DFT results

| formula | symmetry | method | remark | formation energy [eV per atom] | measured |
|---|---|---|---|---|---|
| GaAlSb2 (gallium aluminum antimonide) | Cm | LDA | - | -0.13 | - |
| Rh3AgB4 (rhodium silver boride) | Pmm2 | PET-OMAD-S (machine-learned potential) | doubtful: it relaxed to a cell whose proportions differ from the given one's by over 8% | -0.09 | - |
| Al3PN2 | Cmc21 | PBEsol | - | -1.08 | - |
| TlAuP2 (thallium gold phosphide) | R3m | PBE+D4 | - | 0.30 | - |
| CN3V4 | Pm-3m | PBE | - | -0.88 | - |
| Ga2InPSb2 | P3m1 | PET-OMat-S (machine-learned potential) | - | -0.10 | - |
| K3AgCr2O8 (potassium silver chromium oxide) | P-3m1 | PBEsol | - | -1.83 | - |
| BaHfO6SrZr | F-43m | PBE | - | -3.33 | - |
| MnFe3B4 (manganese iron boride) | Pm | LDA | doubtful: it includes the strain energy of another functional's geometry | -0.51 | - |
| Ba2ZrTiO6 | Fm-3m | revPBE | doubtful: it includes the strain energy of another functional's geometry | -2.98 | - |
| In4TeSeS2 | P3m1 | PBE+D3 | - | -0.53 | - |
| CsO2Sb | C2/c | SevenNet-0 (machine-learned potential) | - | -1.55 | - |
| Li2CdSnGa2 | R3m | PBE | - | -0.17 | - |
| Ge7Sn | P3m1 | PET-OMAD-S (machine-learned potential) | - | 0.03 | - |
| InCoO2 (indium cobalt oxide) | P41212 | PBE+U | - | -1.28 | - |
| HfW | R-3m | PBE | doubtful: it includes the strain energy of another functional's geometry | 0.45 | - |
| wurtzite zinc sulfide | P63mc | PBE | - | -0.80 | ZnS (sphalerite, F-43m): formation enthalpy -206 kJ/mol (298 K) |
| GaP2Sb | P3m1 | rSCAN | doubtful: it includes the strain energy of another functional's geometry | -0.01 | - |
| Mg2CrWO8 (magnesium chromium tungsten oxide) | Amm2 | r2SCAN | doubtful: it includes the strain energy of another functional's geometry | -2.43 | - |
| C5Ge3PbSi7 | Pm | PET-OMat-S (machine-learned potential) | doubtful: the cell isn't fully relaxed | 0.27 | - |
| Nb-Cu compound Nb3Cu | Pm-3m | PBEsol | - | 0.14 | - |
| MgCd2HgSe4 (magnesium cadmium mercury selenide) | Cm | PBEsol | - | -0.64 | - |
| ScAl3O6 (scandium aluminum oxide) | R3 | WC | doubtful: it includes the strain energy of another functional's geometry | -3.18 | - |
| Ni-Al-Sn compound Ni7Al2Sn2 | P-6m2 | revTPSS | doubtful: it includes the strain energy of another functional's geometry | -0.28 | - |